DFT results

r2SCAN predicts that ScRu3Al2 in Cmmm has a resistivity–mean free path product along the worst axis of 11.7 ×10⁻¹⁶ Ω m² and a spin polarisation of the current of 5 %.